First-principles data

Within HSE06, the complex formed by a fluorine substitutional on oxygen and the zinc vacancy in wurtzite zinc monoxide (charge 0, spin 1/2, about C1 symmetry, nucleus: O with 4 Zn at 1.96 to 1.99 Å, 3.02 Å from the atom with the most spin) is found to have a net p spin on the atom (in its PAW sphere) of 0.027 electrons.
The complex formed by a lithium substitutional on zinc and a nitrogen substitutional on oxygen in monoclinic indium gallium zinc oxide (InGaZnO4) (P2/m, monoclinic) (Ga and Zn ordered in rows, charge -1, spin 1/2, on the O site with 2 Ga and 2 Zn at a mean 2.03 Å, about Cs symmetry, nucleus: O with 1 Zn at 2.05 Å and 3 In at 2.15 Å, 2.9 Å from the atom with the most spin) was studied in HSE06, where its net p spin on the atom (in its PAW sphere) equals 0.015 electrons.
Within HSE06, C on Al's site next to a vacancy of Al in α-Al2O3 (R-3c) (charge +1, spin 3/2, about C1 symmetry, nucleus: O with 3 Al at 1.87 to 1.98 Å, with the most spin) (remark: a state with opposed spins is lower; the ground state is unsure) is found to have a net p spin on the atom (in its PAW sphere) of 0.643 electrons.
Interstitial O in β-Si3N4 (P63/m) (charge +1, spin 1/2, about C1 symmetry, nucleus: N with 3 Si at 1.75 Å, 2.72 Å from the atom with the most spin) was studied in HSE06, where its net p spin on the atom (in its PAW sphere) equals 0.046 electrons.
The complex formed by interstitial fluorine and interstitial fluorine in bixbyite diindium trioxide (Ia-3, cubic) (charge -1, spin 1/2, about C1 symmetry, nucleus: O with 3 In at 2.13 to 2.26 Å and 1 F at 2.31 Å, with the most spin) was studied in HSE06, where its net p spin on the atom (in its PAW sphere) equals 0.709 electrons.
Within HSE06, interstitial gold in alpha-quartz silicon(IV) oxide (P3_221, trigonal) (charge 0, spin 1/2, about C1 symmetry, nucleus: O with 2 Si at 1.61 to 1.62 Å, 3.1 Å from the atom with the most spin) (remark: this charge is never the stable one) is found to have a net p spin on the atom (in its PAW sphere) of 0.008 electrons.
Si on Zr's site in monoclinic ZrO2 (P21/c) (charge +1, spin 1/2, about C1 symmetry, nucleus: O with 2 Zr at 2.08 to 2.12 Å and 1 O at 2.38 Å, with the most spin) was studied in HSE06, where its net p spin on the atom (in its PAW sphere) equals 0.660 electrons.
Within HSE06, a cobalt substitutional on gallium in α-gallium mononitride (charge 0, spin 2, about Cs symmetry, nucleus: N with 1 Co at 1.94 Å and 3 Ga at 1.94 to 1.96 Å, 1.94 Å from the atom with the most spin) is found to have a net p spin on the atom (in its PAW sphere) of 0.128 electrons.
Within HSE06, the complex formed by the silicon vacancy and interstitial hydrogen in sinoite (disilicon dinitride oxide) (charge -2, spin 1/2, about C1 symmetry, nucleus: N with 2 Si at 1.69 to 1.70 Å, with the most spin) is found to have a net p spin on the atom (in its PAW sphere) of 0.509 electrons.
Within HSE06, a carbon substitutional on nitrogen in 2H-aluminium nitride (charge 0, spin 1/2, about Cs symmetry, nucleus: N with 4 Al at 1.89 to 1.92 Å, 3.08 Å from the atom with the most spin) is found to have a net p spin on the atom (in its PAW sphere) of 0.044 electrons.
Within HSE06, the hafnium vacancy in zircon-type hafnium(IV) silicate (charge -3, spin 1/2, about Cs symmetry, nucleus: O with 1 Si at 1.69 Å and 1 Hf at 2.35 Å, with the most spin) (remark: this charge is never the stable one) is found to have a net p spin on the atom (in its PAW sphere) of 0.696 electrons.
Within HSE06, interstitial hydrogen in cubic yttrium sesquioxide (Ia-3, cubic) (charge 0, spin 1/2, about C3 symmetry, nucleus: O with 4 Y at 2.26 to 2.32 Å and 1 H at 2.44 Å, 2.44 Å from the atom with the most spin, mean of 3 alike) (remark: this charge is never the stable one) is found to have a net p spin on the atom (in its PAW sphere) of 0.063 electrons.
Within HSE06, Al on Hf's site next to N on O's site in monoclinic HfO2 (P21/c) (charge +3, spin 1/2, on the O site with 3 Hf at a mean 2.08 Å, about C1 symmetry, nucleus: N with 2 O at 1.30 to 1.35 Å, 1 Al at 1.92 Å and 1 Hf at 2.84 Å, part of the defect and with the most spin) is found to have a net p spin on the atom (in its PAW sphere) of 0.403 electrons.
Within HSE06, Ti on Hf's site in HfZrO4 (Pc) (polar orthorhombic phase, Hf and Zr in alternate (001) planes, charge +2, spin 1, about C1 symmetry, nucleus: O with 1 Ti at 1.94 Å, 2 Zr at 2.16 to 2.36 Å and 1 Hf at 2.31 Å, 2.66 Å from the atom with the most spin) (remark: a lower, rearranged state exists) is found to have a net p spin on the atom (in its PAW sphere) of 0.027 electrons.
Within HSE06, a nitrogen substitutional on oxygen in rock-salt magnesium monoxide (charge +1, spin 1, about D3d symmetry, nucleus: N with 6 Mg at 2.22 Å, part of the defect and with the most spin) is found to have a net p spin on the atom (in its PAW sphere) of 1.016 electrons.
C on O's site in beta-Ga2O3 (C2/m) (charge +3, spin 1/2, on the O site with 3 Ga at a mean 1.91 Å, about C1 symmetry, nucleus: O with 1 C at 1.40 Å and 2 Ga at 1.95 to 2.04 Å, 1.4 Å from the atom with the most spin) was studied in HSE06 (remark: this charge is never the stable one), where its net p spin on the atom (in its PAW sphere) equals 0.065 electrons.
Within HSE06, the complex formed by the boron vacancy and the nitrogen vacancy in cubic boron nitride (BN) (F-43m, cubic) (charge +1, spin 1/2, about Cs symmetry, nucleus: N with 4 B at 1.56 to 1.59 Å, 2.45 Å from the atom with the most spin) is found to have a net p spin on the atom (in its PAW sphere) of 0.028 electrons.
Within HSE06, the complex formed by a carbon substitutional and interstitial nitrogen in c-elemental silicon (charge 0, spin 1/2, about C1 symmetry, nucleus: N with 3 Si at 1.73 to 1.79 Å, part of the defect, 1.73 Å from the atom with the most spin) is found to have a net p spin on the atom (in its PAW sphere) of 0.008 electrons.
Within HSE06, a vacancy of O next to a vacancy of Ti in tetragonal SrTiO3 (I4/mcm) (charge -1, spin 1/2, on the O site with 4 Sr and 2 Ti at a mean 2.49 Å, about C1 symmetry, nucleus: Ti with 6 O at 1.84 to 2.03 Å, 2.0 Å from the atom with the most spin) (remark: this charge is never the stable one; some of the distortion may be the host's own) is found to have a net p spin on the atom (in its PAW sphere) of -0.002 electrons and a net d spin on the atom (in its PAW sphere) of -0.037 electrons.